Simulation summary

r2SCAN ΔSCF on r2SCAN+rVV10 geometries run on fluorinated monoclinic HfO₂(1̄11) surface (18.3 F/nm²), surface Hf atom (bonded to 4 F and 4 O; 2.2 Å below the adsorbate-free surface's top heavy atom) beside intact adsorbed RuO4, coverage 0.76 per nm² (remark: its lab check passed, but had no case like this; the surface is metastable, as it has a lower form; its calibration, in a metal, may not carry over; a bond of the surface opens; less sure for a transition metal in a compound) finished: Hf 4f7/2 binding energy (referenced to the vacuum level of the adsorbate-free surface, calibrated to one measured line) = 24.84 eV